CsPH2 (P21) | r2SCAN | E_form -0.38 eV/atom